First-principles data

| crystal | space group | method | B0 [GPa] |
|---|---|---|---|
| BaLaTe2 | #166 | vdW-DF-cx | 48 |
| ordered Mg0.2Cd0.6Hg0.2Te | #160 | PET-OMat-S+D3(BJ) (machine-learned potential) | 38 |
| GeSi4C | #8 | DFT-PBEsol | 112 |
| Sc2HfSe4 | #65 | PET-OMat-S (machine-learned potential) | 64 |